| Compound | Case | Theory | Remark | Shortest bond from adsorbate Ir to surface Ir [Å] |
|---|---|---|---|---|
| single Ir atom adsorbed on Ir(211) with 5.5 preadsorbed F atoms per nm² | surface cell area 1.09 nm² | rev-vdW-DF2 | an adsorbed state may be short-lived | 2.54 |